Calculated properties

Pb2K (Fd-3m), neutral lead self-interstitial, periodic cell with 24 atoms by SCAN → electronic DOS in a window of about ±0.4 eV centered on the Fermi energy 0.407 states/eV per atom
ordered Hf0.25Zr0.5Ti0.25O2 (Pm), silicon replacing titanium, 1/4 substitution by PET-OMat-S (machine-learned potential) → substitutional energy 1.53 eV
Pb3CdO4 (P4mm), isolated sheet, 2-layer-thick film by r²SCAN+D3(BJ) (remark: doubtful) → conduction band minimum below the vacuum level 2.75 eV
ordered In0.25Al0.75As0.5P0.5 (C2) by GFN1-xTB (tight binding) → max. Γ phonon freq. (computed cell) 427.8 1/cm